{"formula": "fluorite-type cobalt disilicide", "sg": "Fm-3m", "case": "(1 1 0) surface plane, 3.8 Å slab", "xc": "PW91", "theoretical band-gap energy [eV]": 0.00}
{"formula": "Au3CuSn4", "sg": "C2/m", "xc": "SevenNet-l3i5 (machine-learned potential)", "GH [GPa]": 15.60, "Hill Young's modulus EH [GPa]": 43.61, "ν_VRH": 0.398, "longitudinal sound speed in the polycrystalline material [km/s]": 2.985, "polycrystalline transverse sound velocity [km/s]": 1.229, "Debye temperature from elastic constants [K]": 146.3}